Simulation summary

Task: estimate the r2SCAN+rVV10 shifted to the HSE06 gap result for CsNaSbCl6 (P312).
Answer: computed absorption onset relative to the band gap 0.05 eV, direct absorption onset at α = 10 μm⁻¹ 3.18 eV, direct optical absorption coefficient α at λ = 589 nm 0.00 per μm and photovoltaic efficiency limit of a 0.5 μm film from direct optical transitions 3.5 %

Q: What does r2SCAN shifted to the HSE06 gap give for monoclinic HgK2O4Pb (P2/m)?
A: The computed absorption onset relative to the band gap is 0.75 eV, the direct absorption onset at α = 10 μm⁻¹ is 3.21 eV, the direct optical absorption coefficient α at λ = 589 nm is 1.0 per μm and the photovoltaic efficiency limit of a 0.5 μm film from direct optical transitions is 15.3 %.

Q: What does r2SCAN+rVV10 shifted to the HSE06 gap give for Mg2Cd3TeS4 (I-4m2)?
A: The computed absorption onset relative to the band gap is 0.25 eV, the direct absorption onset at α = 10 μm⁻¹ is 3.62 eV, the direct optical absorption coefficient α at λ = 589 nm is 1.3 per μm and the photovoltaic efficiency limit of a 0.5 μm film from direct optical transitions is 17.8 %.

Task: estimate the r2SCAN+rVV10 shifted to the HSE06 gap result for rhombohedral At2Lu2Si (R-3m).
Answer: computed absorption onset relative to the band gap 0.63 eV, direct absorption onset at α = 10 μm⁻¹ 1.09 eV, direct optical absorption coefficient α at λ = 589 nm 38 per μm and photovoltaic efficiency limit of a 0.5 μm film from direct optical transitions 6.8 %